First-principles data

When ordered Al₀.₆₂₅Ga₀.₃₇₅Sb₀.₅As₀.₅ (Cm) is calculated with SevenNet-l3i5+D3(BJ) (machine-learned potential), the formation enthalpy is -0.1 eV/atom.

When Pt substituting for Pd in Ca2PdCuP2 (P-6m2) (1 in 4) is calculated with r²SCAN+rVV10, the energy of substitution is -0.4 eV.